Computed values

* MoF6 adsorbed on aminated monoclinic HfO2(001), with 3.8 bridging NH2 and 3.8 bridging OH per nm², molecular adsorption, coverage 0.95 nm⁻²: r2SCAN+rVV10 (remark: the surface is metastable, as it has a lower form; at best metastable, as a reacted form is lower in r2SCAN+rVV10) surface distortion energy 2.30 eV, adsorbate strain energy (distortion/interaction analysis) 3.37 eV, adsorbate-slab interaction energy, excluding deformation energies -7.12 eV, nonlocal dispersion contribution to the adsorption energy -0.51 eV
* OH adsorbed on the clean InAs(110) surface, molecular adsorption, coverage 0.64 nm⁻²: r2SCAN+rVV10 surface distortion energy 1.63 eV, adsorbate strain energy (distortion/interaction analysis) 0.00 eV, adsorbate-slab interaction energy, excluding deformation energies -3.88 eV, nonlocal dispersion contribution to the adsorption energy -0.10 eV, change in zero-point energy upon adsorption 0.13 eV, highest harmonic ν̃ of the adsorbate 3614 cm-1
* XeF2 adsorbate on the (110) face of fluorinated rutile SnO2, 4.7 terminal F/nm² and 4.7 bridging F/nm², molecular adsorption, coverage 0.78 nm⁻²: r2SCAN+rVV10 surface distortion energy 0.07 eV, adsorbate strain energy (distortion/interaction analysis) 0.01 eV, adsorbate-slab interaction energy, excluding deformation energies -0.56 eV, nonlocal dispersion contribution to the adsorption energy -0.18 eV, change in zero-point energy upon adsorption 0.02 eV, highest harmonic ν̃ of the adsorbate 548 cm-1
* AlEt3 adsorbed on bare β-Si3N4(0001), molecular adsorption, coverage 0.67 nm⁻²: r2SCAN+rVV10 (remark: the surface is metastable, as it has a lower form; at best metastable, as a reacted form is lower in r2SCAN+rVV10) surface distortion energy 1.00 eV, adsorbate strain energy (distortion/interaction analysis) 3.93 eV, adsorbate-slab interaction energy, excluding deformation energies -9.26 eV, nonlocal dispersion contribution to the adsorption energy -0.66 eV
* N2 adsorbed on the clean InP(110) surface, molecular adsorption, coverage 0.68 nm⁻²: r2SCAN+rVV10 surface distortion energy 0.00 eV, adsorbate strain energy (distortion/interaction analysis) 0.00 eV, adsorbate-slab interaction energy, excluding deformation energies -0.21 eV, nonlocal dispersion contribution to the adsorption energy -0.09 eV, change in zero-point energy upon adsorption 0.02 eV, highest harmonic ν̃ of the adsorbate 2425 cm-1
* Ta(NMe2)5 adsorbed on bare Cu2O(111), molecular adsorption, coverage 0.81 nm⁻²: r2SCAN+rVV10 surface distortion energy 0.90 eV, adsorbate strain energy (distortion/interaction analysis) 2.23 eV, adsorbate-slab interaction energy, excluding deformation energies -5.54 eV, nonlocal dispersion contribution to the adsorption energy -1.20 eV
* Si2H6 adsorbate on the (110) face of fluorinated rutile TiO2, 5.2 terminal F/nm² and 5.2 bridging F/nm², molecular adsorption, coverage 0.87 nm⁻²: r2SCAN+rVV10 (remark: the surface is metastable, as it has a lower form; at best metastable, as a reacted form is lower in r2SCAN+rVV10) surface distortion energy 0.00 eV, adsorbate strain energy (distortion/interaction analysis) 0.00 eV, adsorbate-slab interaction energy, excluding deformation energies -0.28 eV, nonlocal dispersion contribution to the adsorption energy -0.20 eV
* O2/α-cristobalite SiO2(101) with 4.9 Si–H nm⁻², molecular adsorption, coverage 0.61 nm⁻²: r2SCAN+rVV10 (remark: at best metastable, as a reacted form is lower in r2SCAN+rVV10) surface distortion energy 0.00 eV, adsorbate strain energy (distortion/interaction analysis) 0.00 eV, adsorbate-slab interaction energy, excluding deformation energies -0.14 eV, nonlocal dispersion contribution to the adsorption energy -0.09 eV, change in zero-point energy upon adsorption 0.02 eV, highest harmonic ν̃ of the adsorbate 1622 cm-1
* SiH2Cl2 adsorbed on Ge(100)-(2×1) with one SH and one H per dimer, all SH on the same side of the row, molecular adsorption, coverage 0.78 nm⁻²: r2SCAN+rVV10 surface distortion energy 0.01 eV, adsorbate strain energy (distortion/interaction analysis) 0.01 eV, adsorbate-slab interaction energy, excluding deformation energies -0.40 eV, nonlocal dispersion contribution to the adsorption energy -0.22 eV, change in zero-point energy upon adsorption 0.02 eV, highest harmonic ν̃ of the adsorbate 2311 cm-1
* CO adsorbed on bare monoclinic WO3(001), coverage 0.92 per nm², intact: r2SCAN+rVV10 surface distortion energy 0.09 eV, adsorbate strain energy (distortion/interaction analysis) 0.00 eV, adsorbate-slab interaction energy, excluding deformation energies -0.69 eV, nonlocal dispersion contribution to the adsorption energy -0.16 eV, change in zero-point energy upon adsorption 0.06 eV, highest harmonic ν̃ of the adsorbate 2253 cm-1
* acetic acid adsorbed on fluorinated MgO(111), with 13.1 bridging F per nm², coverage 1.09 per nm², intact: r2SCAN+rVV10 surface distortion energy 0.01 eV, adsorbate strain energy (distortion/interaction analysis) 0.00 eV, adsorbate-slab interaction energy, excluding deformation energies -0.31 eV, nonlocal dispersion contribution to the adsorption energy -0.19 eV
* EtOH adsorbed on bare Re(0001), coverage 0.95 per nm², intact: r2SCAN+rVV10 surface distortion energy 0.05 eV, adsorbate strain energy (distortion/interaction analysis) 0.04 eV, adsorbate-slab interaction energy, excluding deformation energies -1.08 eV, nonlocal dispersion contribution to the adsorption energy -0.35 eV
* SiMe3Cl adsorbed on bare tetragonal SrTiO3(001), SrO-ended, molecular adsorption, coverage 0.83 nm⁻²: r2SCAN+rVV10 (remark: the real surface's reconstruction is left out; at best metastable, as a reacted form is lower in r2SCAN+rVV10) surface distortion energy 0.01 eV, adsorbate strain energy (distortion/interaction analysis) 0.06 eV, adsorbate-slab interaction energy, excluding deformation energies -0.71 eV, nonlocal dispersion contribution to the adsorption energy -0.31 eV
* dicobalt hexacarbonyl tert-butylacetylene adsorbed on bare hexagonal La2O3(0001), molecular adsorption, coverage 0.83 nm⁻²: r2SCAN+rVV10 surface distortion energy 1.49 eV, adsorbate strain energy (distortion/interaction analysis) 1.96 eV, adsorbate-slab interaction energy, excluding deformation energies -5.12 eV, nonlocal dispersion contribution to the adsorption energy -0.92 eV
* SiH2Cl2 adsorbed on the hydroxylated (0001) surface of α-Al2O3 carrying 5.1 terminal and 5.1 bridging OH per nm², molecular adsorption, coverage 0.73 nm⁻²: r2SCAN+rVV10 (remark: at best metastable, as a reacted form is lower in r2SCAN+rVV10) surface distortion energy 0.78 eV, adsorbate strain energy (distortion/interaction analysis) 2.28 eV, adsorbate-slab interaction energy, excluding deformation energies -3.67 eV, nonlocal dispersion contribution to the adsorption energy -0.38 eV, change in zero-point energy upon adsorption 0.04 eV, highest harmonic ν̃ of the adsorbate 2326 cm-1